Simulation summary

## decomposition of surface-bound (CH3)3CNH2 to surface-bound (CH3)3CNH and H on Mo(110) with 5.3 coadsorbed Br atoms per nm², 1.12 nm² cell
RPBE//rev-vdW-DF2 results
remark: the layer rearranges into a higher form than its reference, and a lower one may exist; the reactant is unbound in this method, so this means little
reaction barrier measured from the adsorbed reactant: 1.28 eV

## decomposition of adsorbed Al(CH3)2F to adsorbed Al(CH3)F and adsorbed CH3 on Al/Co-terminated CoAl(110)
RPBE//rev-vdW-DF2 results
reaction barrier measured from the adsorbed reactant: 0.36 eV
transition-state level on the energy profile, with the gas-phase reactant as zero: -0.11 eV

## the reaction Rh(acac)2* → Rh(acac)* + acac* on Rh(100), acac: acetylacetonate
rev-vdW-DF2 results
remark: this method missed its lab check; DFT didn't follow the whole path
reaction barrier measured from the adsorbed reactant: 0.69 eV

## reaction Ti(CH3)2Cp2* → Ti(CH3)Cp2* + CH3* on Si-terminated C54-TiSi2(111) precovered with 13.2 H per nm², 1.82 nm² cell
RPBE//rev-vdW-DF2 results
remark: the surface itself rearranges; the layer rearranges into a lower form than its reference; the layer has a lower arrangement that the search missed; counts from the reactant's rearranged layer; the top may be too high, as its layer is in a higher form than the reactant's; the search may have missed a lower arrangement of the layer; may include a further rebuilding of the surface; only an estimate, as no saddle converged; the reactant is unbound in this method, so this means little
reaction barrier measured from the adsorbed reactant: 0.77 eV

## reaction CCHCHCHCC* → CCHCHCHC* + C* on Si-terminated TiSi(210) (axes b < c < a)
optB88-vdW//rev-vdW-DF2 results
remark: the same calculation in rev-vdW-DF2 missed its lab check
reaction barrier measured from the adsorbed reactant: 1.21 eV

## the reaction SiH3Cl* → SiH3* + Cl* on Co/Si-terminated CoSi(100) precovered with 1.9 (Cp) per nm², 1.56 nm² cell
r²SCAN+rVV10//rev-vdW-DF2 results
remark: the same calculation in rev-vdW-DF2 missed its lab check on clean surfaces' barriers; it may split as it lands; the barrier may be too high, as the path starts above the reactants' lowest state; the slab's lower magnetic state isn't used
reaction barrier measured from the adsorbed reactant: 0.61 eV

## elementary step cyclo[CH2CH2CH2CH2CH2CH2CHCH]* → cyclo[CH2CH2CH2CHCH2CH2CHCH]* + H* on the Al/Cu-terminated θ-CuAl2(101) surface
r²SCAN+rVV10//rev-vdW-DF2 results
remark: the same calculation in rev-vdW-DF2 missed its lab check
reaction barrier measured from the adsorbed reactant: 1.63 eV
transition-state level on the energy profile, with the gas-phase reactant as zero: 0.81 eV

## 1-dimethylamino-2-propoxide ligand loss from AlH(dmap)* on Al-terminated NiAl(100), leaving AlH* and dmap* on the surface, dmap: 1-dimethylamino-2-propoxide
RPBE//rev-vdW-DF2 results
reaction barrier measured from the adsorbed reactant: 1.46 eV

## surface reaction HfF3(a) → HfF2(a) + F(a) on the Si termination of HfSi(210) (unit cell axes b < c < a)
r²SCAN+rVV10//rev-vdW-DF2 results
remark: the same calculation in rev-vdW-DF2 missed its lab check
reaction barrier measured from the adsorbed reactant: 1.37 eV

## reaction AlFI2* → AlFI* + I* on Al-terminated D023-ZrAl3(110)
rev-vdW-DF2 results
remark: this method missed its lab check
reaction barrier measured from the adsorbed reactant: 0.09 eV
transition-state level on the energy profile, with the gas-phase reactant as zero: -2.53 eV

## surface reaction SiH3N(CH3)2* → SiH2N(CH3)2* + H* over NiSi(111) (Ni/Si termination) at a Me-amd coverage of 1.9 per nm², 1.54 nm² cell, Me-amd: N,N'-dimethylacetamidinate
r²SCAN+rVV10//rev-vdW-DF2 results
remark: the same calculation in rev-vdW-DF2 missed its lab check on clean surfaces' barriers; the layer rearranges into a higher form than its reference, and a lower one may exist; an adsorbed state may be short-lived; the search may have missed a lower arrangement of the layer
reaction barrier measured from the adsorbed reactant: 0.38 eV

## CH3CH(CH3)N* dissociation to CH3CH(CH2)N* + H* on the CoSi2(110) surface exposing both Co and Si
optB88-vdW//rev-vdW-DF2 results
remark: the same calculation in rev-vdW-DF2 missed its lab check
reaction barrier measured from the adsorbed reactant: 1.25 eV

## reaction Ru(chd)(CO)3* → Ru(CO)3* + chd* on Ru(0001) precovered with 7.5 CO per nm², 1.59 nm² cell, chd: 1,3-cyclohexadiene
r²SCAN+rVV10//rev-vdW-DF2 results
remark: the same calculation in rev-vdW-DF2 missed its lab check on clean surfaces' barriers; the barrier may be too high, as the path starts above the reactants' lowest state; the path may rise further; only an estimate, as no saddle converged
reaction barrier measured from the adsorbed reactant: 2.64 eV
transition-state level on the energy profile, with the gas-phase reactant as zero: -1.37 eV

## H abstraction from the hfac ligand, Ir(hfac)(CO)2* → Ir(CF3C(O)CC(CF3)O)(CO)2* + H*, on Si-covered Ir(111) (7.4 nm⁻²), 1.61 nm² cell, hfac: hexafluoroacetylacetonate
optB88-vdW//rev-vdW-DF2 results
remark: the same calculation in rev-vdW-DF2 missed its lab check on clean surfaces' barriers; the surface itself rearranges
reaction barrier measured from the adsorbed reactant: 2.04 eV
transition-state level on the energy profile, with the gas-phase reactant as zero: -1.44 eV
transition-state energy relative to that on the clean surface, both referenced to the gas phase: 0.22 eV

## the reaction SiH2Cl2* → SiH2Cl* + Cl* on Si-terminated NbSi2(10-12) precovered with 13.7 Si per nm², 1.53 nm² cell
r²SCAN+rVV10//rev-vdW-DF2 results
remark: the same calculation in rev-vdW-DF2 missed its lab check on clean surfaces' barriers; the layer has a lower arrangement that the search missed
reaction barrier measured from the adsorbed reactant: 0.60 eV
transition-state level on the energy profile, with the gas-phase reactant as zero: 0.17 eV

## reaction Al(CH3)2(Cp)* → Al(CH3)(Cp)* + CH3* on Al/Cu-terminated η2-CuAl(001) (axes b < c < a)
RPBE//rev-vdW-DF2 results
reaction barrier measured from the adsorbed reactant: 0.01 eV
transition-state level on the energy profile, with the gas-phase reactant as zero: -0.24 eV